First-principles data

Formula  Symmetry  Method  Onset of direct absorption at 1 per μm [eV]  Calculated onset above band gap [eV]  Onset of direct absorption at 10 per μm [eV]  Direct absorption at 589 nm [per μm]  Efficiency of an ideal solar cell 0.5 μm thick by direct absorption [%]
Rb2NaBiBr6  P21/c  r²SCAN shifted to the HSE06 gap + spin-orbit coupling  3.21  0.01  3.32  0.00  2.7
Cs$_3$BiF$_6$  No. 14  r²SCAN shifted to the HSE06 gap + spin-orbit coupling  5.40  0.00  5.42  0.00  0.0
Na$_2$UNbO$_6$  No. 99  r²SCAN+U shifted to the HSE06 gap  3.66  0.07  5.18  0.00  0.3
C$_{12}$H$_8$Ag$_3$N$_3$O$_7$  No. 2  r²SCAN+rVV10 shifted to the HSE06 gap  3.26  0.09  4.70  0.00  2.2